Simulation summary

PBEsol predicts that the band of the antisymmetric C-H stretch of CH3 bonded to N (the lower in wavenumber of 2 such; 2 modes per cell) at the reacting site before the step O-Hf(C5H5)(NMe2)(OH)* + H2O → O-Hf(C5H5)(OH)2* + HNMe2 (earlier: HfCp(NMe2)3 binds at O-H and loses NMe2 as HNMe2, then H2O replaces the grafted group's NMe2 with OH, releasing HNMe2) on OH-terminated α-cristobalite SiO2(101) with 4.9 single Si-OH groups per nm² (1.6 nm² cell) has a mean length of the stretching bonds of 1.111 Å.